Calculated properties

Calculations on ZrRuSi₄C₆ (space group Pmm2) with MACE-MPA-0 (machine-learned potential) yield an energy of formation of 0.0 eV per atom.